Computed values

At the DFT-HSE06 level, a Si dangling bond backed by two O and one Si near the SiO2/Si(001) interface (model 2) (0.9 Å into the a-SiO2 from interface 1) (remark: one site in one model; one charge is only metastable; a nearby site is lower; a lower state of another sort isn't counted; this method missed its lab check) shows an unrelaxed charge transition level (-1 → 0, initial-state geometry) with respect to the valence band top of Si of 0.62 eV, a lattice relaxation energy following the vertical -1 → 0 transition of 0.69 eV and a configuration-coordinate difference ΔQ between the 0 and -1 charge states of 3.2 amu^½ Å.